First-principles data

Crystal	Space group	Case	Functional	Remark	Result
monoclinic PtSSe	P2₁/m, monoclinic	-	LDA	doubtful	density of states within about 0.2 eV of the Fermi level 0.179 states/eV per atom
bcc columbium(111)	-	slab thickness = 4.8 Å	PBE	-	density of states within about 0.2 eV of the Fermi level 0.928 states/eV per atom
rock-salt lanthanum monotelluride(001)	-	slab thickness = 9.7 Å	PBE+SOC	-	density of states within about 0.2 eV of the Fermi level 0.626 states/eV per atom
tetragonal FeMnNi(110)	I4mm, tetragonal	slab thickness = 6.9 Å	PBEsol	-	density of states within about 0.2 eV of the Fermi level 1.296 states/eV per atom; spin polarisation near the Fermi level -18.10 %; largest spin moment on one atom 3.550 μB
orthorhombic Ge₂Si₄W₃(010)	Fmm2, orthorhombic	slab thickness = 13.8 Å	PBEsol	-	density of states within about 0.2 eV of the Fermi level 0.526 states/eV per atom
hexagonal InLaPd₂	P6₃/mmc, hexagonal	-	PBE	-	density of states within about 0.2 eV of the Fermi level 0.518 states/eV per atom
BaRhAgAs2	I-4m2	(100) surface, 4.4 Å film	PBEsol	-	density of states within about 0.2 eV of the Fermi level 0.553 states/eV per atom
W2MoSi6	Immm	(001) surface, 19.4 Å film	PBE	-	density of states within about 0.2 eV of the Fermi level 0.345 states/eV per atom
hexagonal GaMgY	P-62m, hexagonal	-	r²SCAN	doubtful	density of states within about 0.2 eV of the Fermi level 0.152 states/eV per atom
face-centered cubic aluminium(111)	-	slab thickness = 14.0 Å	PBE	-	density of states within about 0.2 eV of the Fermi level 0.470 states/eV per atom
hcp palladium(0001)	-	slab thickness = 9.3 Å	PBEsol	-	density of states within about 0.2 eV of the Fermi level 2.385 states/eV per atom
rutile VO2	P42/mnm	(100) surface, 11.3 Å film	PBE	-	density of states within about 0.2 eV of the Fermi level 0.651 states/eV per atom
CrSi2-type tantalum digermanide(0001)	-	slab thickness = 4.5 Å	PBE	-	density of states within about 0.2 eV of the Fermi level 0.580 states/eV per atom
B27 titanium monosilicide	-	-	rev-vdW-DF2	-	density of states within about 0.2 eV of the Fermi level 0.312 states/eV per atom
hexagonal Mo₂N₃W(11-20)	P-6m2, hexagonal	slab thickness = 4.3 Å	PBE	-	density of states within about 0.2 eV of the Fermi level 0.640 states/eV per atom
1T-TiSe2	P-3m1	-	LDA	-	density of states within about 0.2 eV of the Fermi level 0.324 states/eV per atom; mean Fermi velocity 4.523 10⁵ m/s